r2SCAN+rVV10 gives an isolated Cu adatom on Ta(110) with 25% Si in the top layer (remark: the added element's arrangement is assumed) a dTS(ad–Ta), shortest, lowest-barrier hop of 2.50 Å, a vertical distance above the clean surface's outermost atom at the saddle of the minimum-barrier hop of 1.99 Å, a Bader partial charge at the lowest-barrier hop's transition state of -0.39 e and a magnitude of the adatom's Hirshfeld spin moment at the transition state of the lowest-barrier hop of 0.00 μB.
rev-vdW-DF2 predicts that a single O adatom on bare θ-TaN(0001), ending in Ta has a minimum adatom–Ta distance in the ground-state adsorption geometry of 2.07 Å, an adatom z coordinate at its ground-state site, with the clean surface's topmost atom at z = 0 of 1.20 Å, a Bader charge at the lowest-energy site of -1.20 e and an adatom spin moment magnitude (Hirshfeld) at the preferred adsorption site of 0.00 μB.